Simulation summary

crystal  space group  case  method  remark  result
monoclinic GeSeS  Cc, #9  -  PBEsol  doubtful  direction-averaged hole mass m_h (harmonic mean) 2.430 m_e
SbAsS3  Pmn21  -  PBE+D3(BJ)  -  direction-averaged hole mass m_h (harmonic mean) 1.007 m_e
monoclinic magnesium zinc cadmium oxide MgZnCdO3  Cm, #8  -  PBE  -  direction-averaged hole mass m_h (harmonic mean) 0.562 m_e
monoclinic Y2Sc2AlIn3N8  P2, #3  -  LDA  -  direction-averaged hole mass m_h (harmonic mean) 0.637 m_e
tetragonal BaSrCa2Ti4O12  I4/mmm, #139  -  PBEsol  doubtful  direction-averaged hole mass m_h (harmonic mean) 1.135 m_e
monoclinic Mg4TeSSe2  P2/m, #10  -  PBEsol  -  direction-averaged hole mass m_h (harmonic mean) 0.329 m_e; ΔH_mix relative to Mg2SSe (R-3m) and Mg2TeSe (R-3m) 37.78 meV atom⁻¹
beta-H2NiO2  -  two-dimensional crystal, 2 ML  LDA  -  direction-averaged hole mass m_h (harmonic mean) 1.145 m_e; maximum atom-resolved spin moment 1.578 μ_B
monoclinic Zr2GeSi3O12  P2, #3  -  PBEsol  -  direction-averaged hole mass m_h (harmonic mean) 2.577 m_e; Hill shear modulus 25.79 GPa; Young's modulus (Voigt–Reuss–Hill average) 64.59 GPa; highest zone-center phonon frequency of the computed cell 1093 1/cm; Hill-averaged Poisson ratio 0.252; polycrystalline P-wave velocity 4.887 km/s
Pb2MgMoO6  I4/m  -  PBEsol  doubtful  direction-averaged hole mass m_h (harmonic mean) 0.673 m_e
tetragonal sodium tantalum niobium oxide Na2TaNbO6  P4/m, #83  -  mBJ  doubtful  direction-averaged hole mass m_h (harmonic mean) 1.880 m_e
orthorhombic Hf2SnGeO8  Immm, #71  -  PBE  -  direction-averaged hole mass m_h (harmonic mean) 1.653 m_e
2H-WSSe  -  two-dimensional crystal, 3 ML  rev-vdW-DF2  -  direction-averaged hole mass m_h (harmonic mean) 1.024 m_e
monoclinic Cd3Zn3Se3Te2S  Cm, #8  -  PBEsol  -  direction-averaged hole mass m_h (harmonic mean) 0.204 m_e; ΔH_mix relative to CdZnSeTe (R3m) and CdZnSeS (R3m) -3.425 meV atom⁻¹
In2Ga3BAl2P8  Pm  -  PBEsol  -  direction-averaged hole mass m_h (harmonic mean) 0.243 m_e; Hill shear modulus 47.00 GPa; Young's modulus (Voigt–Reuss–Hill average) 118.9 GPa; highest zone-center phonon frequency of the computed cell 606.3 1/cm; ΔH_mix relative to InGa2AlP4 (Amm2) and InB2AlP4 (Amm2) 20.63 meV atom⁻¹; Hill-averaged Poisson ratio 0.265
tetragonal Cs3RbBr2I2  I4mm, #107  -  PBEsol  -  direction-averaged hole mass m_h (harmonic mean) 1.245 m_e; Hill shear modulus 8.02 GPa; Young's modulus (Voigt–Reuss–Hill average) 20.27 GPa; highest zone-center phonon frequency of the computed cell 78.98 1/cm; ΔH_mix relative to Cs2BrI (P4/mmm) and Rb2BrI (P4/mmm) 3.452 meV atom⁻¹; Hill-averaged Poisson ratio 0.264
trigonal copper monoiodide  P3m1, #156  two-dimensional crystal, 1L  PBE+D3(BJ)+SOC  -  direction-averaged hole mass m_h (harmonic mean) 0.435 m_e
2H beta-gallium monoselenide  -  two-dimensional crystal, 1L  PBE+D3(BJ)  -  direction-averaged hole mass m_h (harmonic mean) 3.008 m_e
triclinic In2Ga4Al6As3P9  P1, #1  -  PBE  -  direction-averaged hole mass m_h (harmonic mean) 0.246 m_e
rhombohedral arsenous iodide  R-3, #148  -  PBE+D3(BJ)  -  direction-averaged hole mass m_h (harmonic mean) 0.941 m_e; highest zone-center phonon frequency of the computed cell 198.5 1/cm
trigonal SrBiSbO6  P312, #149  -  r²SCAN  -  direction-averaged hole mass m_h (harmonic mean) 4.041 m_e; Hill shear modulus 43.23 GPa; Young's modulus (Voigt–Reuss–Hill average) 112.0 GPa; highest zone-center phonon frequency of the computed cell 642.6 1/cm; ΔH_mix relative to SrBi2O6 (P-31m) and SrSb2O6 (P-31m) 3.962 meV atom⁻¹; Hill-averaged Poisson ratio 0.296
monoclinic In4TeSeS2  Cm, #8  -  vdW-DF-cx  -  direction-averaged hole mass m_h (harmonic mean) 0.182 m_e
Ga2SeS  -  sheet  r²SCAN  -  direction-averaged hole mass m_h (harmonic mean) 3.032 m_e
orthorhombic tin tungsten oxide SnWO5  Pmc2_1, #26  -  PBEsol  -  direction-averaged hole mass m_h (harmonic mean) 4.437 m_e
tetragonal hafnium zirconium titanium oxide HfZrTi2O8  I-4, #82  -  GLLB-SC  -  direction-averaged hole mass m_h (harmonic mean) 2.048 m_e